DFT results

DFT-r2SCAN predicts that an In atom (bonded to 6 O; to 5 O without the defect; 2.61 Å from the defect) at interstitial H (charge +1; as a hydroxyl; nearest metals Ga at 2.5 Å, In at 2.6 Å, Ga at 2.7 Å, Ga at 2.8 Å and In at 3.2 Å) in non-crystalline In-Ga oxide of metal composition In:Ga = 1:2 (remark: such values missed their lab check, which had only other elements; a learned potential made the glass) has a ¹¹⁵In nuclear quadrupole coupling constant (C_Q) of 327 MHz and a ηQ of 0.34.

optB88-vdW//rev-vdW-DF2 gives the reaction SiH2Cl2* → SiHCl2* + H* on Ru/Si-terminated CsCl-type RuSi(110) precovered with 16.5 Ru per nm² (0.97 nm² cell) (remark: not checked against measurements; the program warned about an electronic state; an adsorbed state may be short-lived; it may split as it lands; the surface itself rearranges) a reaction energy with each species adsorbed separately of -1.95 eV.

transition-state theory on HSE06//r²SCAN+rVV10 with r²SCAN+rVV10's prefactor gives a Ni adatom on bare MgO(100) (remark: the same calculation in r2SCAN+rVV10 missed its lab check on barriers; assumes that the spin changes freely along the path) a k_hop per path along the easiest direction (T = 25 °C) of 5.9e+07 s⁻¹, a k_hop per path along the easiest direction (T = 100 °C) of 4.7e+08 s⁻¹, a k_hop per path along the easiest direction (T = 250 °C) of 5e+09 s⁻¹ and a k_hop per path along the easiest direction (T = 400 °C) of 1.9e+10 s⁻¹.

harmonic transition-state theory on optB88-vdW//rev-vdW-DF2 predicts that the reaction Co(Me-amd)2* + H* → Co(Me-amd)* + HMe-amd* on Co/Si-terminated CoSi2(110) (HMe-amd: N,N'-dimethylacetamidine, Me-amd: N,N'-dimethylacetamidinate) (remark: the same calculation in rev-vdW-DF2 missed its lab check on barriers; the saddle is only one stage's, and another may be higher; DFT didn't follow the whole path) has a lg(kf/s⁻¹) at 200 °C, site-normalised, unit coverages of 1.6, a lg(kf/s⁻¹) at 300 °C, site-normalised, unit coverages of 3.7, a lg(kf/s⁻¹) at 400 °C, site-normalised, unit coverages of 5.2 and a log10(k_rev/s⁻¹) at 300 °C, per site at unit coverages of -15.2.